Simulation summary

According to DFT (r2SCAN), cubic CoAlSb (space group F-43m, No. 216) has a density of electronic states g(E) within roughly 0.2 eV on either side of the Fermi level of 0.439 states/eV per atom and a ⟨v_F⟩ of 6.529 10⁵ m/s.

At the AM05 level, Ca9Te2Se (space group C2/m) (remark: doubtful: it includes the strain energy of another functional's geometry) shows a formation enthalpy of -0.7 eV/atom.

At the DFT (r2SCAN) level, hexagonal TaRh3 (space group P6_3/mmc, No. 194) (using the WRh3 cell parameters) shows an average distance from each atom to its closest neighbor of 2.678 angstrom and a mean Ta-site bond distance (CN = 12) of 2.714 angstrom.

At the EAM (force field) level, WMoNiAl (space group F-43m) shows a longitudinal sound speed in the polycrystalline material of 4.603 km/s, a transverse elastic wave velocity in the polycrystal of 2.214 km/s and a Debye temperature from elastic constants of 297.8 K.